First-principles data

trigonal Ga3B3N5P (P3m1, trigonal); rev-vdW-DF2; volume 9.9 Å³ per atom